Zn₂GeSiSb₄ (space group I4̄) by r2SCAN => atomic volume 28.0 Å^3/atom
magnesium mercury zinc telluride (Mg₂HgZnTe₄) (space group Pmm2), biaxial ε_∥ = -0.8%, (100) plane by PBEsol (remark: doubtful) => average electronic part of the relative permittivity 8.155, long-wavelength refractive index n_∞ averaged over polarisation directions 2.856